Computed values

| Formula | Space group | System | Method | Volume per atom [A^3/atom] |
|---|---|---|---|---|
| PtSn2NbSe8 | P2/m | - | rev-vdW-DF2 | 24.5 |
| HfVSe4 | P21/m | spins alternating (010) planes | rev-vdW-DF2 | 22.2 |